First-principles data

RPBE//r2SCAN+rVV10 run on H-terminated InN(0001) apart from the reaction site, reaction GaH(g) + NH2* → NH(GaH2)* (insertion in a surface bond) at a surface In atom, 3/4 ML H, with an H-terminated In neighbour, 1.30 nm² supercell (remark: not checked against measurements; the surface rearranged as it relaxed) finished: precursor-state adsorption energy before reaction (negative = bound) = -2.13 eV, E_rxn (product vs. separated reactants) = -0.98 eV
r2SCAN run on amorphous ternary oxide containing indium and gallium in a mole ratio of 2 to 1, 19 non-hydroxyl O atoms (those within 4 Å of the defect) at an O vacancy holding two H (charge +2; as one H on metal and a hydroxyl; the missing O was bonded to 4 In; nearest metals In at 2.1 Å, In at 2.2 Å, In at 2.3 Å, In at 2.6 Å and In at 3.6 Å) (remark: not checked against measurements; a learned potential made the glass; without the cell's charged background, about 0.2 eV higher per unit of positive charge) finished: average initial-state O 1s BE shift vs. the same atoms in the defect-free cell = 0.19 eV